Calculated properties

crystal & system & theory & average length of the stretching bonds [Å] & Cartesian interatomic force constant along the bond [eV/Å²] \\
\hline
α-cristobalite SiO2(101) with 4.9 single silanols per nm² & band of the O-H stretch of OH bonded to Si (one mode per cell) at the reacting site before the step O-SiMe3* + AlMe2(OiPr) → O-AlMe(OiPr)* + SiMe4 (earlier: SiMe3(NMe2) binds at O-H and loses NMe2 as HNMe2), 1.6 nm² cell & r²SCAN+rVV10 & 0.963 & 48.9 \\